Calculated properties

Compound	Symmetry	System	Theory	Remark	Result	experimental value
Hf₂TiZr₆Ag₃	Cmmm, no. 65	(001) in-plane biaxial strain of +1.5%	MS-PBEl	-	density of states within about 0.4 eV of the Fermi level 0.871 states/eV per atom	-
HfSnS₂Te₂	P3m1, no. 156	-	rev-vdW-DF2	-	volume 28 Å³ per atom	-
WVSiGe₃	Cm, no. 8	-	DFT-r2SCAN	-	phonon-limited resistivity at 300 K 19 μΩ cm	-
HfTaN	P3m1	on the lattice of HfZrN	DFT-HSE06	-	calculated band gap 0.0 eV	-
HfTaB₄	P6/mmm, no. 191	-	DFT-r2SCAN	-	resistivity times mean free path, ρλ (along c) 9.760 10⁻¹⁶ Ω m²	-
Hg₂Zn₃Se₄Te	R3m, no. 160	(0001) in-plane biaxial strain of +1%	BEEF-vdW	without LO-TO splitting	highest zone-center phonon 208 cm⁻¹	-
ZrRu₂Ge	P4/mmm, no. 123	-	DFT-r2SCAN	-	shear modulus (Hill average) 91.71 GPa; Young's modulus (Hill average) 241.2 GPa; elastic constant C11 311.5 GPa; elastic constant C12 171.2 GPa; elastic constant C13 166.7 GPa; elastic constant C33 322.8 GPa	-
LuAl₂N₃	Imm2, no. 44	-	SCAN+rVV10	-	volume 12 Å³ per atom	-
RbMg₄P₂As	P4/mmm, no. 123	+3.6% strain along [100], no Poisson relaxation	mBJ	-	calculated smallest direct gap 2.155 eV	-
MnFeZn₄	P4/mmm, no. 123	+1.6% strain along [100], no Poisson relaxation	DFT-r2SCAN	-	mean distance to the nearest neighbour 2.664 Å; shortest distance from Mn to its first shell of neighbours 2.711 Å; longest distance from Mn to its first shell of neighbours 2.754 Å	-
CaY₂Zn₂Au	I4mm, no. 107	-	MACE-MPA-0 (machine-learned potential)	-	bulk modulus 49 GPa	-
4H-Ag	P6₃/mmc, no. 194	uniaxial strain ε = -2.4% along [11-20]	DFT-r2SCAN	-	mean transverse strain 0.837 %	-
FrRbNa₂OBr₂	I4mm, no. 107	-	PET-MAD-S 1.6+D3(BJ) (machine-learned potential)	-	shear modulus (Hill average) 8.03 GPa; Young's modulus (Hill average) 20.34 GPa; elastic constant C11 33.02 GPa; elastic constant C12 21.91 GPa; elastic constant C13 5.34 GPa; elastic constant C33 16.23 GPa	-
LaNbSi₃	P6₃/mmc, no. 194	-	v2-sregTM	-	density of states within about 0.2 eV of the Fermi level 0.478 states/eV per atom	-
BaSrRhGe	R3m, no. 160	-	DFT-PBEsol	-	bulk modulus 23 GPa	-
InGa₂AlN₂As₂	Cm, no. 8	-	DFT-HSE06	-	formation energy -0.3 eV per atom	-
Cs₄Sn₄Br₅Cl₇	Pm, no. 6	-	DFT-HSE06	-	volume 36 Å³ per atom	-
Ca₂RuN₂	I4/mmm, no. 139	-	SCAN	-	volume 16 Å³ per atom	-
scheelite SrWO₄	-	uniaxial strain ε = -0.8% along [110]	DFT (LDA)	-	calculated smallest direct gap 4.410 eV	-
HfSiO₄	I4₁/amd, no. 141	(110) in-plane biaxial strain of +2%	vdW-DF-cx	-	energy relative to the unstrained cell 8.391 meV/atom; mean in-plane stress, positive in tension 6.027 GPa	-
CdAlSbS	R3m, no. 160	-	DFT-r2SCAN	-	hole mass (harmonic mean over directions) 0.227 m_e; shear modulus (Hill average) 25.08 GPa; Young's modulus (Hill average) 65.42 GPa; elastic constant C11 94.28 GPa; elastic constant C12 36.65 GPa	-
CO₂	C2, no. 5	-	DFT-r2SCAN	-	mean electronic relative permittivity 2.690; long-wavelength refractive index (mean over directions) 1.640	CO2 (solid, Pa-3): refractive index 1.41 (at 589 nm)
Ni₂Co₃Pd	P-6m2, no. 187	-	DFT-r2SCAN	-	lattice constant a 2.547 Å; lattice constant c 12.28 Å; density 9.644 g/cm³; mean distance to the nearest neighbour 2.471 Å; shortest distance from Co to its first shell of neighbours 2.455 Å; longest distance from Co to its first shell of neighbours 2.649 Å	-
RhCuTe₄	P2/m, no. 10	uniaxial strain ε = -1.6% along [100]	DFT-PBEsol	-	lowest optical phonon at the zone centre (negative if imaginary) 68.18 cm⁻¹	-